Simulation summary

| Formula | System | Functional | Remark | Isotropic Cu-63 hyperfine coupling constant of the atom with the largest spin density, charge state +2 [MHz] |
|---|---|---|---|---|
| near-interfacial Cu_i defect in an a-Al2O3/a-InGaZn4O7 stack | 1.8 Å into the amorphous Al2O3 from interface 1, bonded to 4 O at charge +3, bonded to 4 O at charge +1 | hybrid DFT (HSE06) | one site in one model; this method missed its lab check | -422.8 |